Simulation summary

DFT (PBEsol) predicts that trigonal Cu₈NiTi₃ (P-3m1) has a C33 of 278.4 GPa, a C44 of 50.21 GPa, an isotropic Poisson ratio (VRH) of 0.421, a longitudinal acoustic velocity (polycrystalline average) of 4.845 km/s, a shear sound speed (polycrystalline) of 1.785 km/s and a Debye temperature derived from elastic moduli of 260.7 K.
r2SCAN meta-GGA gives infinite-layer CuO₂Sr (P4/mmm) (shear strain of +4.5% between the [110] and [001] directions) a softest optical mode frequency at q = 0 (negative if unstable) of 145.8 cm⁻¹.
r2SCAN meta-GGA predicts that trigonal Al₄AsB₂P₅ (P3m1) (+1.5% biaxial strain parallel to (0001)) has a softest optical mode frequency at q = 0 (negative if unstable) of 63.14 cm⁻¹.
vdW-DF-cx predicts that rhombohedral InN₂Sc (R-3m) has an orientationally averaged effective hole mass (harmonic average) of 0.411 m_0.
r2SCAN meta-GGA predicts that triclinic GaInS₅Te (P1) has a softest optical mode frequency at q = 0 (negative if unstable) of 50.13 cm⁻¹.
r2SCAN meta-GGA predicts that Gd6Ga2CO (Fm-3m) has a K_0 of 81 GPa.
r2SCAN meta-GGA predicts that Föppl-structure LiO (+1% biaxial strain parallel to (11-20)) has a static k value of 9.0.
DFT-LDA gives rhombohedral Ge₂NiSr (R-3m) a near-Fermi-level density of states (DOS, window half-width ≈ 0.2 eV) of 0.337 states/eV per atom and a Fermi velocity averaged over the Fermi surface of 6.547 10⁵ m/s.